DFT results

r2SCAN meta-GGA gives double perovskite La2MgGeO6 a phonon cutoff frequency of 725 cm^-1, a centroid of the phonon DOS of 341 cm^-1, a Debye temperature θD from the average phonon frequency of 654 K, a width of the largest phonon bandgap of 17 cm^-1, a zero-point energy correction of 63.4 meV per atom and an isochoric specific heat capacity (298 K) of 0.413 J/(g K).

r2SCAN meta-GGA predicts that BaY2MgO5 (space group Immm, #71) has a phonon cutoff frequency of 851 cm^-1, a highest LO phonon frequency at Γ of 851 cm^-1, a centroid of the phonon DOS of 303 cm^-1, a Debye temperature θD from the average phonon frequency of 582 K, a width of the largest phonon bandgap of 111 cm^-1 and a zero-point energy correction of 56.4 meV per atom.